{"formula": "Ca₃Au₂Sn₃", "sg": "Cmcm, no. 63", "xc": "r²SCAN", "D(E_F) [per eV per atom]": 0.35}
{"formula": "Nb₄Zn₂C", "sg": "Fd3̄m, no. 227", "xc": "r²SCAN", "D(E_F) [per eV per atom]": 0.55}
{"formula": "Ba4InGe3", "sg": "Pmm2", "xc": "r²SCAN", "D(E_F) [per eV per atom]": 0.35}
{"formula": "Rh₃Pt₃Zn₂", "sg": "Pmmm, no. 47", "xc": "r²SCAN", "D(E_F) [per eV per atom]": 0.70}
{"formula": "LaPtAs", "sg": "P6₃/mmc, no. 194", "xc": "r²SCAN", "D(E_F) [per eV per atom]": 0.21}
{"formula": "HfZrTiIr", "sg": "Imm2, no. 44", "xc": "r²SCAN", "D(E_F) [per eV per atom]": 0.75}
{"formula": "Ni₂MnGe", "sg": "P4/mmm, no. 123", "xc": "r²SCAN", "D(E_F) [per eV per atom]": 0.44}
{"formula": "Hf₂NbRu₅B₂", "sg": "P4/mbm, no. 127", "xc": "r²SCAN", "D(E_F) [per eV per atom]": 0.29}
{"formula": "Zr₄PdZn", "sg": "I422, no. 97", "xc": "r²SCAN", "D(E_F) [per eV per atom]": 0.97}
{"formula": "La2GaGe", "sg": "P21/m", "xc": "r²SCAN", "D(E_F) [per eV per atom]": 0.35}
{"formula": "Sc10Sn3Bi3", "sg": "P-62m", "xc": "r²SCAN", "D(E_F) [per eV per atom]": 0.59}
{"formula": "CaMnTi₂N₄", "sg": "Cmcm, no. 63", "xc": "r²SCAN", "D(E_F) [per eV per atom]": 0.35}
{"formula": "SrAgSn₄", "sg": "P2₁/m, no. 11", "xc": "r²SCAN", "D(E_F) [per eV per atom]": 0.40}
{"formula": "Sc₆Mg₂Fe", "sg": "Amm2, no. 38", "xc": "r²SCAN", "D(E_F) [per eV per atom]": 0.93}
{"formula": "Ni8Ga2Si", "sg": "C2/m", "xc": "r²SCAN", "D(E_F) [per eV per atom]": 0.80}
{"formula": "Ti4PdIn", "sg": "P4/mmm", "xc": "r²SCAN", "D(E_F) [per eV per atom]": 0.61}